DFT results

| Formula | Symmetry | Method | Result |
|---|---|---|---|
| Ti2Ga4Te | P4/nmm | r²SCAN+rVV10 | cell volume per atom 17.0 Å^3/atom |
| TlSb5S8 | Pc | r²SCAN+rVV10 | formation enthalpy -0.35 eV/atom |
| Th2Si(P2O7)3 | P-3c1 | r2SCAN meta-GGA | calculated energy band gap 5.78 eV |
| LaPd2Pt2Cd4 | I4/mmm | DFT (PBEsol) | density 11.42 g/cm3; density of states at the Fermi level 0.36 per eV per atom |
| AlBS3 | Cc | r²SCAN, of the electrons alone | index of refraction (n) 2.322; n_max − n_min 0.070 |
| Na5Pt3B | P-62m | r2SCAN meta-GGA | magnetic moment per atom 0.00 Bohr magnetons per atom |
| Sr2Pt | Fm-3m | r2SCAN meta-GGA | cell volume per atom 33.1 Å^3/atom |
| cubic barium stannate | - | DD-r²SCANH with spin-orbit coupling | smallest vertical gap relative to the band gap Eg, both from DD-r2SCANH 0.38 eV |